Computed values

r2SCAN+rVV10 run on a free-standing (001) film of 6 cation layers cut from monoclinic (P21/c) HfO2, with 4 H2O taken up on each face per 26 Å² cell (remark: not checked against measurements) finished: mean bond length of O bound to 2 cations (at the surface) = 2.03 Å, mean Bader charge of O bound to 2 cations (at the surface) = -1.28 e, mean bond length of O bound to 3 cations (at the surface) = 2.09 Å, mean Bader charge of O bound to 3 cations (at the surface) = -1.31 e, mean bond length of OH bound to 2 cations (at the surface) = 2.17 Å, mean Bader charge of OH bound to 2 cations (at the surface) = -0.69 e
r2SCAN+rVV10 run on unsupported 5-cation-layer Hf0.5Zr0.5O2 (211) slab cleaved from the antipolar Pbca phase, indexed on a 10.0 × 5.2 × 5.1 Å cell, Hf and Zr in alternate planes, bare (remark: not checked against measurements) finished: mean bond length of O bound to 2 cations (at the face with the higher vacuum level) = 1.99 Å, mean Bader charge of O bound to 2 cations (at the face with the higher vacuum level) = -1.25 e, mean bond length of O bound to 3 cations (at the face with the higher vacuum level) = 2.16 Å, mean Bader charge of O bound to 3 cations (at the face with the higher vacuum level) = -1.34 e, mean bond length of O bound to 4 cations (at the face with the higher vacuum level) = 2.18 Å, mean Bader charge of O bound to 4 cations (at the face with the higher vacuum level) = -1.34 e
r2SCAN+rVV10 run on unsupported 3-cation-layer (100) slab cleaved from ferroelectric o-ZrO2 (Pca21), polar axis c, bare (remark: not checked against measurements; the film left that phase as it relaxed, and what it became depends on the search) finished: mean bond length of O bound to 2 cations (at the surface) = 2.02 Å, mean Bader charge of O bound to 2 cations (at the surface) = -1.27 e, mean bond length of O bound to 4 cations (at the surface) = 2.26 Å, mean Bader charge of O bound to 4 cations (at the surface) = -1.33 e